DFT results

With r2SCAN+U, we obtain for CoSnF6 [R-3] (T = 300 K) a phonon frequency below which 50% of the heat is carried of 59 cm⁻¹ and a phonon frequency below which 90% of the heat is carried of 143 cm⁻¹.

With r2SCAN+U, we obtain for Mg14ZnMnO16 [Pmmm] (at 300 K) a phonon frequency below which 50% of the heat is carried of 70 cm⁻¹ and a phonon frequency below which 90% of the heat is carried of 309 cm⁻¹.